[PBE] Fe-Co-Ni compound Fe3CoNi8 in Cmmm, V_Ni⁰ center (site 2 of 3), 24-atom simulation cell, with respect to the elemental phases: formation enthalpy = 1.72 eV
[PW91] ordered CdTe0.75Se0.25 in R3m, V_Te⁰ center, -3% biaxial (111) strain, 32-atom supercell, elemental reference states (remark: doubtful: it includes the strain energy of another functional's geometry): formation enthalpy = 0.69 eV
[PBE] SiO2 in I4/mcm, neutral Si vacancy, 24-atom cell, Si-rich (remark: doubtful: it includes the strain energy of another functional's geometry): formation enthalpy = 12.30 eV
[PBE] theta-aluminum oxide, V_O⁰ center (site 2 of 3), 30-atom supercell, Al-rich conditions: formation enthalpy = 1.14 eV
[r2SCAN] Sr-Ag compound SrAg2 in Imma, V_Ag⁰ center, 24-atom supercell, Sr-rich conditions (remark: doubtful: it includes the strain energy of another functional's geometry): formation enthalpy = 0.31 eV
[LDA] MoSi2C3 in P3m1, V_Si⁰ center (site 4 of 4), 48-atom simulation cell, with respect to the elemental phases (remark: doubtful: it includes the strain energy of another functional's geometry): formation enthalpy = 6.00 eV
[LDA] ordered Ge0.5Si2.5N4 in Pm, N_i⁰ center, 42-atom simulation cell, with respect to the elemental phases (remark: doubtful: it includes the strain energy of another functional's geometry): formation enthalpy = 4.24 eV
[rev-vdW-DF2] WO2 in P63/mmc, neutral O interstitial, 24-atom cell, O-rich: formation enthalpy = 2.77 eV
[PBEsol] ordered In0.5Al0.5As0.5Sb0.5 in P3m1, V_In⁰ center, 36-atom simulation cell, with respect to the elemental phases: formation enthalpy = 3.06 eV
[PBEsol] Sb2SeTe2, Sb_Se⁰ center in a sheet, 35-atom simulation cell, with respect to the elemental phases: formation enthalpy = 1.06 eV
[rev-vdW-DF2] CdAl2SnO6 (cadmium aluminum tin oxide) in P-3m1, Li_i⁰ center, 30-atom simulation cell, with respect to the elemental phases: formation enthalpy = -2.62 eV
[PET-OMat-S (machine-learned potential)] zinc-blende indium(III) phosphide, In_i⁰ center, 32-atom supercell, P-rich conditions: formation enthalpy = 3.32 eV
[PBE+D3] InGaAs2 in P3m1, neutral In-on-Ga antisite, 36-atom cell, from the pure elements (remark: doubtful: it includes the strain energy of another functional's geometry): formation enthalpy = 0.22 eV
[LDA] strontium magnesium tungstate in I4/m, Sr_Mg⁰ center, 40-atom simulation cell, with respect to the elemental phases (remark: doubtful): formation enthalpy = 2.83 eV
[MACE-MPA-0 (machine-learned potential)] ordered CoGe0.25Si0.75 in R3, Co_Ge⁰ center, 32-atom simulation cell, with respect to the elemental phases: formation enthalpy = 0.67 eV
[PET-OMAD-S (machine-learned potential)] Pt3Se4Te2 in P-3m1, V_Pt⁰ center (next to 3 Se and 3 Te), 36-atom simulation cell, with respect to the elemental phases (remark: doubtful: it includes the strain energy of another functional's geometry): formation enthalpy = 2.22 eV
[LDA] Ga5InAs2Sb4 in P1, As_Sb⁰ center (site 1 of 4), 24-atom simulation cell, with respect to the elemental phases (remark: doubtful: it includes the strain energy of another functional's geometry): formation enthalpy = 0.04 eV
[MACE-MPA-0 (machine-learned potential)] kyanite (Al2SiO5) in P-1, neutral Al vacancy (site 4 of 4), 32-atom cell, from the pure elements: formation enthalpy = 12.09 eV
[PBEsol] ordered Cd0.25Hg0.5Zn0.25S in Amm2, Cu_i⁰ center, 32-atom simulation cell, with respect to the elemental phases: formation enthalpy = 1.43 eV
[PBE+D3(BJ)] GaAlN2 in P3m1, neutral Al-on-Ga antisite, 36-atom cell, from the pure elements (remark: doubtful: it includes the strain energy of another functional's geometry): formation enthalpy = -2.02 eV
[r2SCAN] YSc2InN4 (yttrium scandium indium nitride) in R3m, V_N⁰ center (next to 3 In and 3 Y), 32-atom simulation cell, with respect to the elemental phases: formation enthalpy = 2.62 eV
[SevenNet-l3i5 (machine-learned potential)] Co-Al compound Co7Al9 in Pm-3m, V_Co⁰ center (site 2 of 3), 32-atom supercell, Co-rich conditions: formation enthalpy = 1.05 eV
[r2SCAN] Y3Ti3Al2C2 (yttrium titanium aluminum carbide) in P4mm, Ti_i⁰ center, 30-atom simulation cell, with respect to the elemental phases: formation enthalpy = 1.10 eV
[MACE-MPA-0 (machine-learned potential)] C3Si3N8 in Pm, neutral Si-on-C antisite (site 1 of 3), 42-atom cell, from the pure elements: formation enthalpy = -3.61 eV
[PET-OMAD-S (machine-learned potential)] TiSiTaC3 in Imm2, V_C⁰ center (next to 2 Si and 2 Ta), 30-atom simulation cell, with respect to the elemental phases: formation enthalpy = 1.34 eV
[r2SCAN] Cd3S2Se in P3m1, V_S⁰ center (site 1 of 2), 54-atom simulation cell, with respect to the elemental phases: formation enthalpy = 3.26 eV
[MACE-MPA-0 (machine-learned potential)] ScPb2TaO6 (scandium lead tantalum oxide) in Amm2, V_Pb⁰ center, 30-atom simulation cell, with respect to the elemental phases: formation enthalpy = 2.84 eV
[PBE+D3] hcp magnesium metal in P6_3/mmc, H_i⁰ center, 36-atom simulation cell, with respect to the elemental phases (remark: doubtful: it includes the strain energy of another functional's geometry): formation enthalpy = 0.15 eV
[PBE] InAl3N4 in Cm, neutral Al vacancy (site 2 of 3), 32-atom cell, from the pure elements (remark: doubtful: it includes the strain energy of another functional's geometry): formation enthalpy = 8.51 eV
[rSCAN] TiMo3N4 (titanium molybdenum nitride) in P-6m2, V_Mo⁰ center (site 2 of 2), 32-atom simulation cell, with respect to the elemental phases (remark: doubtful: it includes the strain energy of another functional's geometry): formation enthalpy = 1.07 eV
[PET-OMat-S (machine-learned potential)] ZnCd2S2Se in I-4m2, V_Se⁰ center, 30-atom simulation cell, with respect to the elemental phases: formation enthalpy = 2.50 eV
[PBE] Mg4ZnS5 in C2/m, neutral S vacancy (next to 5 Mg and 1 Zn), 30-atom cell, from the pure elements: formation enthalpy = 3.04 eV